Ru<sub>3</sub>Ge<sub>2</sub> in P4<sub>1</sub>32, cubic was studied in r2SCAN, where its mass per unit volume equals 10.46 g/cm3, its decomposition energy (negative if stable) equals 498 meV per atom, its cohesion energy equals 5.05 eV/atom and its D(E<sub>F</sub>) equals 0.57 per eV per atom.

Within diffusion Monte Carlo on cohesion (with LDA's fixed nodes, against r2SCAN+rVV10), (C<sub>6</sub>H<sub>16</sub>O<sub>3</sub>N<sub>2</sub>)Cl<sub>2</sub>·H<sub>2</sub>O in P1, triclinic is found to have a DMC correction to E<sub>coh</sub> of -0.01 eV/atom.

Within r2SCAN+U+rVV10, NiIrCl<sub>5</sub> in C2/c, monoclinic is found to have a mass per unit volume of 4.79 g/cm3 and a decomposition energy (negative if stable) of 7 meV per atom.

Within r2SCAN+U, Li<sub>10</sub>Fe<sub>6</sub>V(PO<sub>4</sub>)<sub>8</sub> in P1, triclinic is found to have a modulus of elasticity in shear of 47 GPa and a Young's modulus of 120 GPa.

SrCuO in P4/nmm, tetragonal was studied in r2SCAN (remark: the magnetic order is undecided), where its maximum local magnetic moment equals 0.05 Bohr magnetons, its saturation magnetisation μ_0M_s equals 0.06 T and its Fermi-level spin polarization magnitude equals 10 %.

Within r2SCAN, K5HfO3N in P4/nmm is found to have a maximum local magnetic moment of 0.89 Bohr magnetons, a saturation magnetisation μ_0M_s of 0.00 T and a ferromagnetic stabilization energy relative to the lowest competing magnetic order of -67 meV per magnetic atom.

Sr<sub>2</sub>SO<sub>3</sub> in C2, monoclinic was studied in the learned potential PET-MAD, at its own relaxed structure and not DFT's, where its MLIP-relaxed volume equals 18.04 Å^3/atom, its MLIP formation energy (MLIP-relaxed structures) equals -2.474 eV/atom and its ΔE<sub>MLIP</sub> vs. competing phases (all phases MLIP-relaxed) equals 155 meV per atom.

Within r2SCAN, the (110) surface plane of Ti<sub>2</sub>NbTc in Fm-3m, cubic is found to have a surface energy γ of 2.07 J/m².

Within r2SCAN+U, NiPd<sub>2</sub>O<sub>3</sub> in Pmm2, orthorhombic is found to have a mass per unit volume of 7.66 g/cm3, a decomposition energy (negative if stable) of 93 meV per atom and a D(E<sub>F</sub>) of 0.27 per eV per atom.

Re2Si in C2/m was studied in r2SCAN, where its atomic volume equals 13.8 Å^3/atom.

YbSiBr<sub>6</sub> in P-1, triclinic was studied in r2SCAN+rVV10, where its formation energy from the elements equals -1.40 eV/atom.

Within HSE06, Sr3Fe2O5F2 in I4/mmm is found to have a formation energy from the elements of -2.74 eV/atom.

LaNi<sub>2</sub>P<sub>4</sub> in I4/mmm, tetragonal was studied in PBEsol+DMFT at 600 K with a fixed double counting, where its magnetic-ion contribution to the states at the poorer edge of the DMFT gap (0 if there is no gap or a wide band sets it) equals 0.00 %.

full-Heusler Co<sub>2</sub>TiSn (j: 0.44, double counting: fixed, bands: r2scan, kelvin: 600) was studied in r2SCAN+DMFT at 600 K with J = 0.44 eV and a fixed double counting, paramagnetic, where its PM-state E<sub>gap</sub> (DMFT) equals 0.0 eV, its largest persistent on-site moment along one axis in the paramagnetic DMFT solution equals 0.30 Bohr magnetons and its largest instantaneous local magnetic moment along one axis from DMFT equals 1.52 Bohr magnetons.

Within a learned potential, on a structure that the potential relaxed and DFT didn't, Al<sub>2</sub>Te<sub>3</sub> in P-1, triclinic is found to have a mean atomic volume of the structure optimised with a machine-learned potential and not with DFT of 31.11 Å^3/atom, an energy of formation ΔE<sub>f</sub> from a machine-learned interatomic potential at the geometry optimized with that potential rather than DFT of -0.512 eV/atom and a MLIP energy above competing phases (MLIP-relaxed structure, no DFT relaxation) of 55 meV per atom. Experimentally, Al2Te3 (phase not stated) has a formation enthalpy of -76.2 kcal/mol (298 K, calorimetry).

Sr<sub>2</sub>TiSiO<sub>6</sub> in P2<sub>1</sub>/m, monoclinic (spin-paired calculation) was studied in r2SCAN, where its atomic volume equals 12.8 Å^3/atom.

Hf<sub>5</sub>Ti<sub>2</sub>B<sub>2</sub> in P2<sub>1</sub>, monoclinic was studied in r2SCAN, where its mass per unit volume equals 10.82 g/cm3, its decomposition energy (negative if stable) equals 80 meV per atom, its cohesion energy equals 6.27 eV/atom and its D(E<sub>F</sub>) equals 0.63 per eV per atom.

Within r2SCAN, Mn<sub>4</sub>OsPd<sub>3</sub> in I4mm, tetragonal is found to have an atomic volume of 14.4 Å^3/atom.

GeTc<sub>2</sub>O<sub>6</sub> in Pbcn, orthorhombic was studied in HSE06, where its theoretical bandgap energy equals 2.63 eV.

Within r2SCAN, TaMo<sub>4</sub>C in P4/nmm, tetragonal is found to have a formation energy from the elements of -0.24 eV/atom.

Within r2SCAN+U, Au5VO4 in I-4 is found to have an atomic volume of 16.3 Å^3/atom.

Within r2SCAN, Ba<sub>2</sub>Ga<sub>2</sub>Se<sub>5</sub> in C2/c, monoclinic is found to have a net magnetic moment μ of 0.00 μ_B/atom.

ordered Hf<sub>0.5</sub>Ti<sub>0.5</sub>Pd<sub>3</sub> in Fm-3m, cubic was studied in r2SCAN, where its mass per unit volume equals 11.68 g/cm3, its decomposition energy (negative if stable) equals 14 meV per atom and its D(E<sub>F</sub>) equals 0.30 per eV per atom.

The (110) surface of Ti3MnFe2N in Fd-3m was studied in r2SCAN, where its surface energy γ equals 2.42 J/m².